Computed values

NiCuAl2 (Imm2) (+3% biaxial strain in the (001) plane, other dimensions held) was studied in r2SCAN, where its mean distance to the nearest neighbour equals 2.537 Å, its shortest distance from Al to its first shell of neighbours equals 2.531 Å and its longest distance from Al to its first shell of neighbours equals 2.828 Å.

TiRhCu2 (I4/mmm, tetragonal) (+3% strain along the [100] axis, no transverse cell relaxation) was studied in r2SCAN, where its mean distance to the nearest neighbour equals 2.567 Å, its shortest distance from Cu to its first shell of neighbours equals 2.567 Å and its longest distance from Cu to its first shell of neighbours equals 2.748 Å.